First-principles data

Co5Cu intermetallic in Cm by MACE-MPA-0 (machine-learned potential) -> energy of formation 0.07 eV/atom
CdSiCTe in R3m, Al_{Cd}, 1 out of 7 by PBEsol -> substitution energy -1.93 eV